Computed values

cubic aluminium (Fm-3m, cubic), complex of off-centre F_Al with one H interstitial, supercell: 108 sites, separation: 2.19 Å, shared host neighbors: 2, Al neighbors: 3 for F, 4 for H / RPBE on rescaled r2SCAN geometries (remark: not checked against measurements; may include binding to the vacancy beside F; the interaction reaches far, so further shells and periodic images may matter) / E_bind (> 0 attractive, < 0 repulsive): 0.122 eV
orthorhombic nickel monosilicide (Pnma, orthorhombic), defect complex of Al_Si with off-centre C_Ni, MnP-type lattice, 96-site supercell, 4.13 Å apart on sites 3.48 Å apart, with 1 host neighbour(s) in common, C next to 4 Si and 1 Ni / PBEsol on rescaled r2SCAN geometries (remark: not checked against measurements; may include binding to the vacancy beside C; the interaction reaches far, so further shells and periodic images may matter) / E_bind (> 0 attractive, < 0 repulsive): 0.080 eV
Ru (P63/mmc), Mo-C pair (Mo on Ru's site and interstitial C), 96-site supercell / PBEsol on rescaled r2SCAN geometries (remark: not checked against measurements) / binding energy of the lowest-energy configuration found (positive = attractive): 0.203 eV
cubic columbium (Im-3m, cubic), Ti_Nb + O_i defect complex, 108-site supercell, pair separation 2.15 Å, 4 common host neighbors, O coordinated by 5 Nb / PBEsol on rescaled r2SCAN geometries (remark: not checked against measurements) / E_bind (> 0 attractive, < 0 repulsive): 0.221 eV
cubic copper (Fm-3m, cubic), Mn-Ti complex formed by replacing two Cu atoms with one Mn and one Ti, spin-up/spin-down pair at r = 2.67 Å, sites 2.53 Å apart in the undistorted lattice, 4 matrix atoms neighbouring both, periodic cell of 108 sites / r2SCAN (remark: this method missed its lab check on indium's pairs in Cu and Ag) / E_bind (> 0 attractive, < 0 repulsive): -0.090 eV
cubic elemental rhodium (Fm-3m, cubic), Ru_Rh + O_i defect complex, supercell of 108 sites, d_pair = 1.91 Å, no host neighbors in common, CN(O–Rh) = 3 / RPBE on rescaled r2SCAN geometries (remark: not checked against measurements) / E_bind (> 0 attractive, < 0 repulsive): 0.138 eV
cubic molybdenum (Im-3m, cubic), interstitial O-O pair, 108 atoms in the defect-free supercell / r2SCAN (remark: not checked against measurements; the interaction reaches far, so further shells and periodic images may matter) / binding energy of the lowest-energy configuration found (positive = attractive): 0.944 eV
defect-free freestanding 1H-WSe2 monolayer with one Cl atom on it / HSE06-D3(BJ) on r2SCAN+rVV10 geometries (remark: barely checked against measurements) / binding energy Eb at the lowest-energy site (with respect to the isolated atom, positive for binding): 0.93 eV / deepest-site energy referenced to half the gas-phase Cl2 energy, negative if favorable: 0.38 eV
single O atom on free-standing single-layer 1H-MoS2 with a monovacancy in the upper S plane / RPBE-D3(0) on r2SCAN+rVV10 geometries (remark: barely checked against measurements) / binding energy Eb at the lowest-energy site (with respect to the isolated atom, positive for binding): 6.70 eV / deepest-site energy referenced to half the gas-phase O2 energy, negative if favorable: -3.82 eV / change in adsorption energy from the pristine sheet to the deepest site, negative if more strongly bound: -3.29 eV
one Y atom on free-standing monolayer 1H-MoTe2 with O in place of one Te of the upper face / RPBE on r2SCAN+rVV10 geometries (remark: the same calculation in r2SCAN+rVV10 missed its lab check; at its deepest site the atom has taken the place of one Mo, which it pushed off) / E_ads at the most favorable site, referenced to the isolated atom, positive for binding: 3.35 eV / relative energy of the deepest site (zero: adatom on pristine sheet): -2.04 eV
one Sr atom on free-standing monolayer 1T-TiS2 with two S vacancies, one in each face and as close as they can be / RPBE on r2SCAN+rVV10 geometries (remark: the same calculation in r2SCAN+rVV10 missed its lab check; includes a lasting relaxation of the sheet; the empty opening is metastable) / E_ads at the most favorable site, referenced to the isolated atom, positive for binding: 3.86 eV / energy of the transition state for crossing the sheet, with the free atom as zero: -1.93 eV / relative energy of the deepest site (zero: adatom on pristine sheet): 0.18 eV / saddle-point energy for permeation through the sheet, relative to an adatom on the pristine sheet: 2.10 eV
cubic iridium (Fm-3m, cubic), Mn_Ir + N_i defect complex, 108-site supercell, pair separation 4.22 Å, 1 common host neighbor, N coordinated by 4 Ir / PBEsol on rescaled r2SCAN geometries (remark: not checked against measurements; the functionals find different magnetic states) / E_bind (> 0 attractive, < 0 repulsive): 0.104 eV
cubic cobalt metal (Fm-3m, cubic), interstitial C paired with interstitial H, separated by 3.56 Å, 1 host atom adjacent to both, 6 Co around C, 6 Co around H, 108-site supercell / PBEsol on rescaled r2SCAN geometries (remark: not checked against measurements) / E_bind (> 0 attractive, < 0 repulsive): -0.020 eV
tetragonal copper dialuminide (I4/mcm, tetragonal), Mn_Cu + H_i defect complex, θ-phase, 96 lattice sites per supercell, pair distance 4.38 Å, sharing no host neighbours, H sitting next to 2 Al atoms / r2SCAN (remark: not checked against measurements; the functionals find different magnetic states) / E_bind (> 0 attractive, < 0 repulsive): -0.005 eV
single cadmium adatom on suspended monolayer GaS without defects / rev-vdW-DF2 on r2SCAN+rVV10 geometries (remark: the same calculation in r2SCAN+rVV10 missed its lab check) / E_ads at the most favorable site, referenced to the isolated atom, positive for binding: 0.12 eV / energy of the transition state for crossing the sheet, with the free atom as zero: 3.04 eV
single Pb atom on freestanding monolayer 1H-MoS2 with an O_S substitutional defect in the upper face / r2SCAN+rVV10 (remark: this method missed its lab check) / E_ads at the most favorable site, referenced to the isolated atom, positive for binding: 1.31 eV / energy of the transition state for crossing the sheet, with the free atom as zero: 5.71 eV / energy at the most stable site relative to bulk Pb: 1.79 eV / energy relative to bulk Pb at the transition state for passing through: 8.82 eV / relative energy of the deepest site (zero: adatom on pristine sheet): -0.20 eV / saddle-point energy for permeation through the sheet, relative to an adatom on the pristine sheet: 6.83 eV